Computed values

| compound | space group | functional | average volume per atom [Å³ per atom] |
|---|---|---|---|
| TiZr2S3Se3 | P3m1 | r²SCAN+rVV10 | 23.1 |